DFT results

anatase TiO$_2$/GeO$_2$ (001) superlattice, 2/1 cation-layer stacking, stress-free by HSE06 on r²SCAN+rVV10 geometries (remark: not checked against measurements) -> energy relative to 0.667 anatase TiO2 + 0.333 rutile GeO2 114.6 meV per formula unit